{"compound": "S–Zn pair (neutral atoms, isolated)", "system": "lowest state identified, spin-unrestricted SCF", "method": "scalar-relativistic r2SCAN", "⟨S²⟩ at 0.2 Å": 2.00, "⟨S²⟩ at 0.25 Å": 2.00, "⟨S²⟩ at 0.3 Å": 2.01, "⟨S²⟩ at 0.35 Å": 2.01, "⟨S²⟩ at 0.4 Å": 2.01, "⟨S²⟩ at 0.45 Å": 2.00}
{"compound": "gaseous TaH(OMe)4", "method": "PBE0-D3(BJ)", "distance from the central Ta to the ligand H atom [angstrom]": 1.778, "shortest Ta-O distance, centre to ligand [angstrom]": 1.879, "d_max(Ta-O), center to ligand [angstrom]": 1.901, "q(Ta) of the central atom, IAO [e]": 1.66, "QTAIM charge on the central Ta [e]": 2.83}
{"compound": "wet-chemical oxidation of the Ge-H bond in GeH₃-H with an aqueous H₂O₂ solution", "system": "oxidation by a one-step mechanism, 1 mol dm⁻³ etchant, 3 explicit water molecules added", "method": "r2SCAN-D4/SMD//B3LYP-D4", "remark": "this method missed its lab check; the change with temperature is unreliable; B3LYP-D4 and ωB97M-V disagree, so the saddle may be misplaced; ωB97M-V's barriers for Ge and SiGe are far above those from measured etch rates", "per-bond log10 TST rate (rate in s⁻¹) for 1 M etchant at T = 80 °C": -1.8}
{"compound": "gaseous CaI2⁻", "system": "doublet, anion of: calcium diiodide", "method": "ωB97X-D3(BJ)", "Ca partial atomic charge (Hirshfeld) [e]": -0.01, "Hirshfeld atomic charge of each I [e]": -0.49, "Hirshfeld spin density on Ca": 0.93, "Hirshfeld spin population per I atom": 0.04}
{"compound": "the aqueous cleavage of the Ge-O bond of Ge(OH)2F-OGe(OH)3 (a cluster model of GeO2) by H2O2 (keeping its O-O bond)", "system": "3 further explicit waters, etchant at 1 mol/L, associative path", "method": "LC-ωPBE-D3(BJ)/SMD//B3LYP-D4", "remark": "this method missed its lab check", "G_rel of the product complex (25 °C, reference: infinitely separated reactants) [kJ/mol]": 33.0}
{"compound": "the transition state of the gas-phase reaction Si(CH3)3(NHSi(CH3)3) + cyclo[OSiH2OSiH2OSiH2OSiH2] → Si(CH3)3(NHSiH2OSiH2OSiH2OSiH2OSi(CH3)3)", "system": "singlet path; second reactant: a molecular model of a siloxane ring of four Si; surface modeled: silica", "method": "ωB97X-D3(BJ)", "absolute value of the imaginary frequency [1/cm]": 112, "Hirshfeld fragment charge (first reactant) [e]": 0.17}
{"compound": "reaction Ru(acac)2(CO)2* + H* → Ru(acac)(CO)2* + Hacac* on Ru(0001)", "system": "Hacac: acetylacetone (enol), acac: acetylacetonate", "method": "r2SCAN+rVV10//rev-vdW-DF2", "remark": "the same calculation in rev-vdW-DF2 missed its lab check; a lower path, on which other bonds change too, may exist; only an estimate, as no saddle converged", "activation energy relative to the separately adsorbed reactants [eV]": 1.30}
{"compound": "H₂SO₄-facilitated splitting of the B(OH)₂-OSi(OH)₃ cluster (borosilicate glass model) at its B-O linkage by a water molecule in aqueous medium", "system": "3 more waters included explicitly, 1 mol dm⁻³ etchant with its components already associated, proceeds associatively", "method": "ωB97M-V/C-PCM//B3LYP-D4", "remark": "this method missed its lab check", "ΔG of the reactant complex vs. separated reactants (25 °C) [kJ/mol]": 19.5, "Gibbs free energy change at 25 °C from the separated reactants to transition state 1 (B-O bond-forming step) [kJ/mol]": 50.6, "relative free energy ΔG of the adduct IM1 at 25 °C (separated reactants taken as zero) [kJ/mol]": 28.8, "ΔG(separated reactants → adduct Int2) at 25 °C [kJ/mol]": 62.5, "ΔG‡ for B-O bond cleavage via TS3 measured from the separated reactants at 25 °C [kJ/mol]": 64.8, "G_rel of the product complex (25 °C, reference: infinitely separated reactants) [kJ/mol]": 15.7}
{"compound": "an adatom of K on free-standing monolayer h-BN", "method": "DFT-HSE06", "remark": "a further charge may be stable", "ground-state charge for electron chemical potential at midgap [e]": 1, "maximum stable defect charge q_max [e]": 1, "lowest thermodynamically stable charge state [e]": 0.00}
{"compound": "a-InGaZnO (In:Ga:Zn = 5:1:6)", "system": "O atom (bonded to 1 In, 1 Ga and 2 Zn; 3.50 Å from the defect) at an O vacancy (charge +2; the missing O was bonded to 2 In and 2 Zn; nearest metals In at 2.2 Å, Zn at 2.2 Å, Zn at 2.2 Å, In at 2.3 Å and Zn at 3.6 Å)", "method": "HSE06 on r2SCAN geometries", "remark": "such values missed their lab check; a learned potential made the glass; includes a lasting rearrangement of the glass", "¹⁷O NMR quadrupolar coupling parameter C_Q [MHz]": -1.58}
{"compound": "a-InGaZnO (In:Ga:Zn = 4:2:3)", "system": "O atom (bonded to 1 In, 1 Ga and 1 Zn; to 2 In, 1 Ga and 1 Zn without the defect; 3.26 Å from the defect) at an O vacancy holding two H (charge 0; as two H on metals; the missing O was bonded to 4 In; nearest metals In at 2.1 Å, In at 2.2 Å, In at 2.6 Å, In at 2.6 Å and In at 3.3 Å)", "method": "DFT-r2SCAN", "remark": "not checked against measurements; a learned potential made the glass; with the core hole its sign may differ", "initial-state chemical shift of the O 1s binding energy from its mean in the defect-free film [eV]": -0.04, "defect-induced initial-state shift in the O 1s binding energy of the same atom [eV]": -0.19}
{"compound": "addition channel of the gas-phase MoO₂I₂ + NH₃ reaction leading to MoO(NH₂)(OH)I₂", "method": "ωB97M-V//ωB97X-D3(BJ)", "remark": "not checked against measurements", "molar reaction enthalpy ΔrH at T = 298 K [kJ/mol]": 20.1, "ΔG_rxn (100 °C, 1 bar) [kJ/mol]": 72.8, "ΔG_rxn (200 °C, 1 bar) [kJ/mol]": 86.6, "ΔG_rxn (300 °C, 1 bar) [kJ/mol]": 100.2, "ΔG_rxn (400 °C, 1 bar) [kJ/mol]": 113.4}